Simulation summary

DFT-LDA gives Ge7C (No. 215) a Vickers hardness (empirical estimate) of 9.199 GPa, a longitudinal speed of sound in a polycrystal of 5.449 km/s, a transverse speed of sound in a polycrystal of 3.261 km/s and an elastic Debye temperature of 403.6 K.

DFT (PBEsol) gives ordered Si0.625Ge0.375 (No. 215) a Vickers hardness (empirical estimate) of 8.831 GPa, a longitudinal speed of sound in a polycrystal of 6.762 km/s, a transverse speed of sound in a polycrystal of 4.058 km/s and an elastic Debye temperature of 484.9 K.

DFT (PBE) gives ordered Si0.5Sn0.375Ge0.125 (No. 215) a Vickers hardness (empirical estimate) of 6.019 GPa, a longitudinal speed of sound in a polycrystal of 5.125 km/s, a transverse speed of sound in a polycrystal of 3.061 km/s and an elastic Debye temperature of 338.7 K.